First-principles data

With unimolecular rate theory on PBE0-D3(BJ), we obtain for gaseous AlCl3 (10 Pa mixed with 100 Pa of N₂) (remark: the same calculation in ωB97M-V missed its lab check on main-group rates; faster routes may be missing) a decadic logarithm of the maximum total rate coefficient for single-step unimolecular decomposition in s⁻¹ at 100 °C of -54.1, a decadic logarithm of the maximum total rate coefficient for single-step unimolecular decomposition in s⁻¹ at 200 °C of -38.6, a decadic logarithm of the maximum total rate coefficient for single-step unimolecular decomposition in s⁻¹ at 300 °C of -28.8 and a decadic logarithm of the maximum total rate coefficient for single-step unimolecular decomposition in s⁻¹ at 400 °C of -22.6.
Calculations on an O atom (bonded to 3 In and 2 Zn; 3.70 Å from the defect) at interstitial H (charge -1; as a hydroxyl; nearest metals Zn at 2.5 Å, Zn at 2.6 Å, In at 2.7 Å, In at 2.9 Å and Zn at 2.9 Å) in amorphous phase of In-Ga-Zn-O with 2:1:3 cation stoichiometry with HSE06 on r²SCAN geometries (remark: such values missed their lab check; a learned potential made the glass; it may ionize in a larger cell; metals trap two of the electrons, and in HSE06 such forms are almost never as stable as charge +1) yield an electric quadrupole coupling constant C_Q of the O-17 nucleus of 1.22 MHz.
Calculations on the reaction O-H* + Hf(NO3)4 → O-Hf(NO3)3* + HNO3 on methylated amorphous SiO₂ with 2.8 × 10¹⁴ Si-CH₃/cm² and 1.4 × 10¹⁴ OH/cm² (SiOCH model) (surface cell area 1.45 nm²) with optB88-vdW//r²SCAN+rVV10 (remark: r2SCAN+rVV10 missed its lab check on barriers; one patch of a glass that a learned potential made; the saddle covers only an earlier part of the step; the slab may have a lower form) yield an activation energy from the adsorbed state of 0.41 eV and a transition-state energy relative to the separated reactants of -0.78 eV.
Calculations on an O atom (bonded to 1 In, 1 Ga and 1 Zn; 3.75 Å from the defect) at an O vacancy holding one H (charge +1; as H on metal; the missing O was bonded to 1 In and 3 Zn; nearest metals Zn at 1.9 Å, In at 1.9 Å, Zn at 2.0 Å, Zn at 3.1 Å and Zn at 3.2 Å) in a-InGaZnO₄ at a low density of 4.75 g/cm³ with r2SCAN (remark: such values missed their lab check; a learned potential made the glass) yield an electric quadrupole coupling constant C_Q of the O-17 nucleus of 4.33 MHz and an EFG tensor asymmetry of 0.36.